At the DFT-r2SCAN level, Ni1 Pt1 Si1 (space group F4̄3m, cubic) shows a density of 11.27 g/cm³, a cohesive energy E_c of 5.62 eV atom⁻¹ and a density of states at the Fermi level of 0.543 per eV per atom.
According to DFT-r2SCAN, ZrCuSiAs-type LaZnAsO has a density of 6.43 g/cm³, a decomposition energy ΔE_d (compound minus competing phases) of -130 meV per atom and a cohesive energy E_c of 4.86 eV atom⁻¹.
According to DFT-r2SCAN, Sr16Al24O48Se3S (space group F-43m) has a density of 3.18 g/cm³, a decomposition energy ΔE_d (compound minus competing phases) of 4 meV per atom and a cohesive energy E_c of 6.08 eV atom⁻¹.
At the r²SCAN+U level, Mo4 O11 (space group Pc, monoclinic) shows a density of 4.03 g/cm³ and a decomposition energy ΔE_d (compound minus competing phases) of 4 meV per atom.
At the r²SCAN+U level, hematite (Fe₂O₃) shows a density of 5.23 g/cm³. Measurements on it find a density of 5.26 g/cm³ (hematite, from specific gravity).
At the DFT-r2SCAN level, Cu5Au7 (space group C2/m) shows a density of 15.52 g/cm³, a decomposition energy ΔE_d (compound minus competing phases) of 32 meV per atom, a cohesive energy E_c of 3.64 eV atom⁻¹ and a density of states at the Fermi level of 0.27 per eV per atom.
At the DFT-r2SCAN level, β-HgS (space group F4̄3m, cubic) shows a density of 7.42 g/cm³, a cohesive energy E_c of 1.90 eV atom⁻¹ and a density of states at the Fermi level of 0.004 per eV per atom. Measurements on it find a density of 7.73 g/cm³ (β (black), powder) and a cohesive energy of 95 kcal/mol (four-coordinate structure).
According to r²SCAN+rVV10, Ba4 S5 Sn1 (space group I4/m, tetragonal) has a density of 4.43 g/cm³ and a cohesive energy E_c of 4.79 eV atom⁻¹.
According to DFT-HSE06, Cu1 Nd1 S2 (space group P2₁/c, monoclinic) has a density of 5.65 g/cm³ and a decomposition energy ΔE_d (compound minus competing phases) of -30 meV per atom.
At the DFT-r2SCAN level, ilmenite-type MgGeO₃ (space group R3̄, rhombohedral) shows a density of 4.97 g/cm³, a decomposition energy ΔE_d (compound minus competing phases) of -2 meV per atom and a cohesive energy E_c of 5.15 eV atom⁻¹. When MgGeO3 (R-3) is measured, the density is 4.97 g/cm³ (ilmenite).
At the DFT-r2SCAN level, spinel MnCr₂O₄ shows a density of 4.96 g/cm³, a decomposition energy ΔE_d (compound minus competing phases) of -36 meV per atom and a cohesive energy E_c of 5.42 eV atom⁻¹. In the lab, it shows a density of 4.97 g/cm³ (cubic, 293 K).
According to DFT-r2SCAN, In1 S2 Ti1 (space group R3̄m, rhombohedral) has a density of 4.41 g/cm³, a decomposition energy ΔE_d (compound minus competing phases) of 19 meV per atom, a cohesive energy E_c of 4.43 eV atom⁻¹ and a density of states at the Fermi level of 0.53 per eV per atom.
At the DFT-r2SCAN level, Zn5Se4S (space group I-4) shows a density of 5.08 g/cm³, a decomposition energy ΔE_d (compound minus competing phases) of 4 meV per atom and a cohesive energy E_c of 2.92 eV atom⁻¹.
At the r²SCAN+rVV10 level, Be2 Se1 Te1 (space group P4̄m2, tetragonal) shows a density of 4.74 g/cm³, a decomposition energy ΔE_d (compound minus competing phases) of 42 meV per atom and a cohesive energy E_c of 3.91 eV atom⁻¹.
According to r²SCAN+rVV10, Cd3 S2 Te1 (space group Cc, monoclinic) has a density of 5.25 g/cm³, a decomposition energy ΔE_d (compound minus competing phases) of 21 meV per atom and a cohesive energy E_c of 2.78 eV atom⁻¹.
According to DFT-r2SCAN, C14 Ta₂Ni₃Si has a density of 12.21 g/cm³, a decomposition energy ΔE_d (compound minus competing phases) of 19 meV per atom, a cohesive energy E_c of 6.26 eV atom⁻¹ and a density of states at the Fermi level of 0.58 per eV per atom.
At the DFT-r2SCAN level, B1 Hf1 N3 Zr3 (space group Pm3̄m, cubic) shows a density of 8.39 g/cm³, a decomposition energy ΔE_d (compound minus competing phases) of 46 meV per atom, a cohesive energy E_c of 7.15 eV atom⁻¹ and a density of states at the Fermi level of 0.29 per eV per atom.
At the DFT-r2SCAN level, Mn1 Si1 Sm1 (space group P4/nmm, tetragonal) shows a density of 6.38 g/cm³, a decomposition energy ΔE_d (compound minus competing phases) of -56 meV per atom and a density of states at the Fermi level of 0.27 per eV per atom.
According to DFT-r2SCAN, half-Heusler TiRhSn has a density of 7.69 g/cm³ and a density of states at the Fermi level of 0.87 per eV per atom.
At the r²SCAN+D4 level, ZrNbTe4 (space group C2/m) shows a density of 6.58 g/cm³, a decomposition energy ΔE_d (compound minus competing phases) of 47 meV per atom and a density of states at the Fermi level of 0.54 per eV per atom.
At the optB86b-vdW level, Nb1 Te5 (space group Cmcm, orthorhombic) shows a density of 6.53 g/cm³, a decomposition energy ΔE_d (compound minus competing phases) of 65 meV per atom and a density of states at the Fermi level of 0.53 per eV per atom.
According to DFT-r2SCAN, Al1 Au2 Hf1 (space group Fm3̄m, cubic) has a density of 14.02 g/cm³, a decomposition energy ΔE_d (compound minus competing phases) of 51 meV per atom, a cohesive energy E_c of 4.72 eV atom⁻¹ and a density of states at the Fermi level of 0.26 per eV per atom.
At the DFT-r2SCAN level, C1 Ce1 N1 Th1 (space group R3m, rhombohedral) shows a density of 9.22 g/cm³, a decomposition energy ΔE_d (compound minus competing phases) of 32 meV per atom, a cohesive energy E_c of 6.61 eV atom⁻¹ and a density of states at the Fermi level of 0.57 per eV per atom.
At the r²SCAN+rVV10 level, Cl12 Li2 Pb5 (space group C2/m, monoclinic) shows a density of 4.78 g/cm³, a decomposition energy ΔE_d (compound minus competing phases) of 50 meV per atom and a cohesive energy E_c of 3.37 eV atom⁻¹.